{"formula": "Bi at the Σ7 symmetric tilt GB with (321) boundary plane and [-111] rotation axis in fcc Cu", "case": "one solute per 0.96 nm² of boundary area", "xc": "DFT (r2SCAN)", "remark": "not checked against measurements", "segregation energy to the free surface, referenced to a substitutional solute in bulk Cu, most favourable site on either fracture surface (negative favours segregation) [eV]": -3.26}
{"formula": "Ti segregant at the O-terminated Cu(111)/α-Al2O3(0001) coincidence interface", "case": "one solute atom per 0.72 nm², with Al2O3 strained -4.2% and -4.2% to fit a 13:4 surface-cell match at 13.9° rotation", "xc": "DFT (r2SCAN)", "remark": "not checked against measurements; an idealized interface, with no sites tried inside the Al2O3; a lower, rearranged form isn't counted; may depend strongly on the coverage; the host has moments that may be an artifact; the fracture surfaces are metastable; the conductor would break within itself first; the bare oxygen-rich face may have a lower form", "free-surface segregation energy of a solute from a substitutional site in bulk Cu to the Cu fracture surface (negative if bound) [eV]": -0.69}
{"formula": "Si at the coincidence interface of Cu(111) with Al-terminated wurtzite AlN(0001)", "case": "one solute atom per 0.72 nm², matched at 13:9 surface cells, rotated by 13.9°, AlN strained by -2.2% and -2.2%", "xc": "DFT (r2SCAN)", "remark": "not checked against measurements; an idealized interface, with no sites tried inside the AlN; the conductor would break within itself first; includes a transfer of charge that parted faces wouldn't have", "E_seg^FS, solute from a bulk substitutional site in Cu to the AlN fracture surface (negative = binding) [eV]": -0.05}
{"formula": "W at the coincidence-site interface formed by Cu(111) and 3C-SiC(-1-1-1) with C termination", "case": "one solute atom per 0.72 nm², with SiC strained -1.4% and -1.4% to fit a 13:9 surface-cell match at 13.9° rotation", "xc": "DFT (r2SCAN)", "remark": "not checked against measurements; an idealized interface, with no sites tried inside the SiC; includes a transfer of charge that parted faces wouldn't have", "E_seg^FS, solute from a bulk substitutional site in Cu to the SiC fracture surface (negative = binding) [eV]": -1.56}